Simulation summary

MGGAC predicts that Ti6Ge2Pt (P-62m) has a density of states within about 0.4 eV of the Fermi energy of 0.903 states/eV per atom.